First-principles data

Task: estimate the PBEsol result for Ge substituting for Sb in Al4PAs2Sb [R3m] (1 in 4).
Answer: unit cell dimension a 4.023 angstrom, cell parameter along the c axis 40.01 angstrom, mean dopant–neighbour distance over the 4 closest atoms 2.442 angstrom and ΔV/V (per-atom volumes) -1.704 %

Q: What does PBE give for Al4CuRh [I422, tetragonal]?
A: The unit cell dimension a is 6.042 angstrom and the cell parameter along the c axis is 5.059 angstrom.